{"formula": "Cs2PbTe2", "sg": "Ibam", "case": "+2.4% biaxial strain in the (001) plane", "xc": "PET-MAD-S 1.6 (machine-learned potential)", "mean atomic volume [A^3/atom]": 52.8}